Calculated properties

rev-vdW-DF2//r2SCAN+rVV10 run on amorphous SiO₂ surface with an OH density of 4.1 nm⁻², thiophene adsorbed, A = 1.45 nm² per cell (remark: not checked against measurements; one patch of a glass that a learned potential made; the reference surface relaxed to a lower form; the slab has a lower form) finished: energy change on adsorption of the intact molecule (negative if bound) = -0.65 eV